Computed values

crystal, space group, system, lab value, method, remark, result
PdTe7O15(110) surface, "P1, #1", -, -, r2SCAN+rVV10, may be polar, surface energy γ 0.66 J/m²
brezinaite (Cr3S4), "C2/m, #12", -, -, DFT-HSE06, -, calculated minimum direct band gap 0.69 eV
PbWO3, P1, -, -, r2SCAN+U, -, site magnetic moment (max.) 0.89 μ_B; magnetisation μ0M 0.23 T; absolute value of the spin polarization at EF 66 %; energy advantage of parallel spin alignment over the best alternative arrangement 9 meV per magnetic atom
Ga2Zr5Sb2, "Cmce, #64", -, -, DFT-r2SCAN, -, net magnetization 0.00 μ_B/atom
orthorhombic dicalcium stannide, -, -, band gap 0.9 eV (298 K), DFT-r2SCAN, -, calculated VBM–CBM gap 0.32 eV
AlBiSe2F4, "C2/m, #12", -, -, r2SCAN+rVV10, -, net magnetization 0.00 μ_B/atom
KBaRuF6, I-4, -, -, DFT-r2SCAN, the magnetic order is undecided, site magnetic moment (max.) 0.62 μ_B; magnetisation μ0M 0.00 T; energy advantage of parallel spin alignment over the best alternative arrangement -1 meV per magnetic atom
PdCoGe, "P4/nmm, #129", -, -, PBEsol+DMFT at 600 K with a fixed double counting, -, "minimum of the magnetic-ion character at the VBM and at the CBM (DMFT, 0 if gapless or if the gap is set by a wide band) 0.00 %"
MnInAlSe4, I-4, -, -, DFT-HSE06, -, calculated minimum direct band gap 2.58 eV
NbMn2O6, "P4_2nm, #102", -, -, r2SCAN+U, -, bulk modulus B 208 GPa
La2W2O7, I41/a, -, -, r2SCAN+U, -, E_form -2.90 eV atom⁻¹
LuMnAsTe, P4/nmm, (001) surface, -, r2SCAN+rVV10, -, WF 4.10 eV
CdRu3W3, "Cm, #8", -, -, DFT-r2SCAN, -, mean atomic volume 15.7 A^3/atom
FeLi2O3, "C2/c, #15", -, -, r2SCAN+U, -, mean atomic volume 8.3 A^3/atom
lithium cuprate, "C2/m, #12", -, "Li2CuO2 (Immm): density 3.68 g/cm³ (single crystal, X-ray diffraction)", DFT-HSE06, -, calculated minimum direct band gap 3.87 eV; volumetric mass density 3.99 g cm⁻³; decomposition energy (negative if stable) 36 meV atom⁻¹
Mg2AgF6, "P4_2/mnm, #136", -, -, DFT-HSE06, -, net magnetization 0.00 μ_B/atom
lithium manganese(III) oxide(101) surface, "I-42d, #122", -, -, DFT-r2SCAN, -, VBM depth below vacuum 3.42 eV
Al8Rh9Ni3Co4, "Pmma, #51", -, -, DFT-r2SCAN, -, volumetric mass density 8.59 g cm⁻³; decomposition energy (negative if stable) 31 meV atom⁻¹; cohesive energy of the solid 5.37 eV atom⁻¹; density of states at the Fermi level 0.46 per eV per atom
epsilon1-copper germanide(201) surface, "Pmmn, #59", -, "Cu3Ge (Pmmn): work function 4.47 eV (epitaxial film on sapphire, average value, Kelvin probe force microscopy)", DFT-r2SCAN, -, WF 4.59 eV
GeMoO5, "Pbcn, #60", -, -, r2SCAN+rVV10, -, net magnetization 0.00 μ_B/atom
K2TiO2Te, Cmcm, -, -, DFT-HSE06, -, calculated minimum direct band gap 2.91 eV
NiYCaF7, "P2_1/m, #11", -, -, r2SCAN+U, -, calculated VBM–CBM gap 5.39 eV
BeSi2O5, "Aem2, #39", -, -, r2SCAN+rVV10, -, mean atomic volume 11.4 A^3/atom
FeHgCuS3, "C2, #5", -, -, DFT-HSE06, -, calculated VBM–CBM gap 1.26 eV
potassium vanadyl phosphate, "P4/n, #85", -, -, r2SCAN+U, -, volumetric mass density 2.72 g cm⁻³; decomposition energy (negative if stable) 40 meV atom⁻¹
Ga2MoB, "P-1, #2", -, -, DFT-r2SCAN, -, E_form -0.25 eV atom⁻¹
AlInBeSiN4(110) surface, "Pc, #7", -, -, DFT-r2SCAN, may be polar, surface energy γ 1.94 J/m²
AgSc2, "I4/mmm, #139", -, -, DFT-r2SCAN, -, mean atomic volume 21.6 A^3/atom
V2Ti2CaN5, "C2/m, #12", -, -, DFT-PBEsol, -, bulk modulus B 240 GPa
Y4TiSb5, R-3m, -, -, r2SCAN+rVV10, the magnetic order is undecided, site magnetic moment (max.) 0.69 μ_B; magnetisation μ0M 0.00 T; absolute value of the spin polarization at EF 0.00 %; energy advantage of parallel spin alignment over the best alternative arrangement -3 meV per magnetic atom
RuNiBa2Te6, "C2, #5", -, -, DFT-r2SCAN, -, E_form -0.96 eV atom⁻¹
PdNi2F6, "P4_2/mnm, #136", -, -, DFT-HSE06, -, average altermagnetic spin splitting (HSE06) 0.033 eV